First-principles data

At the HSE06-D3(BJ)//r²SCAN+rVV10 level, (1-ethyl-1,4-cyclohexadiene)(ethylbenzene)ruthenium adsorbed on a full inhibitor layer of butylphosphonic acid (bound by BuPO3H2 + OH* → PC4H10O3* + H2O; 3.4 per nm²) on amorphous SiO2 with 4.1 OH per nm² (1.45 nm² cell) (remark: not checked against measurements; one patch of a glass that a learned potential made; the slab has a lower form) shows a molecular adsorption energy (negative if bound) of -0.97 eV.